{"formula": "Cu5FeRh6O13", "sg": "P-6m2", "xc": "r²SCAN+U", "stabilisation energy of spiral magnetic order with respect to the lowest-energy collinear order [meV per magnetic atom]": 19.7, "magnitude of the spin-spiral wave vector q [° per nm]": 769, "spin-spiral wavelength λ [Å]": 5, "canting angle from collinear alignment of the spin spiral's closest spins that rotate relative to each other [deg]": 60}
{"formula": "O14S2Sb2Te", "sg": "C2/m", "xc": "r²SCAN+rVV10", "modulus of rigidity (G) [GPa]": 36, "Young's modulus of elasticity [GPa]": 84}
{"formula": "La2O9Re3", "sg": "P-3c1", "xc": "HSE06", "V/N [A^3/atom]": 13}
{"formula": "Fe8O16Ti3", "sg": "P2/m", "xc": "r²SCAN+U", "calculated density [g/cc]": 4.58, "E_compound − E_competing phases [meV per atom]": 121}